Simulation summary

Calculations on Sr2Pt3AuGa4 [P-4m2, No. 115] (-1% biaxial strain in the (001) plane) with mBEEF yield a D(E) averaged from about 0.2 eV below to about 0.2 eV above EF of 0.464 states/eV per atom.

Calculations on Sr3Zn2Sn2 [Immm, No. 71] (-1.5% biaxial strain in the (001) plane) with PBEsol yield a D(E) averaged from about 0.2 eV below to about 0.2 eV above EF of 0.542 states/eV per atom, an energy relative to the unstrained structure of 3.672 meV atom⁻¹ and an average in-plane stress (tensile positive) of -1.149 GPa.